DFT results

α-cristobalite SiO₂(101) slab bearing 4.9 single silanols (≡Si-OH) per square nanometer of surface, band of the Hf-O stretch of OH bonded to Hf and Ti (mixed with the Hf-O stretch of O bonded to Hf and Ti; skeletal bend at Ti bonded to three Cl and two O; one mode per cell) at the reacting site after the step Hf-O-H* + TiCl4 → Hf-O-TiCl3* + HCl (earlier: HfCl4 binds at O-H and loses Cl as HCl, then H2O replaces the grafted group's Cl with OH, releasing HCl (three times)), 1.6 nm² supercell
functional: PBEsol
remark: not checked against measurements; the product may have lower forms; rough, from few k-points
infrared intensity (per cell, summed over both in-plane directions): 99 km/mol